Simulation summary

MoO(HCl)NCl2 adsorbed on Mo/N-terminated β-Mo2N(001) by rev-vdW-DF2 (remark: some starts fell apart, so it may be short-lived) => Mo-N bond length within the adsorbate 1.78 Å, Mo-O bond length within the adsorbate 1.93 Å
Mo(CO)2(NO) adsorbed on Mo(111) by rev-vdW-DF2 => Mo-N bond length within the adsorbate 2.11 Å, N-O bond length within the adsorbate 1.45 Å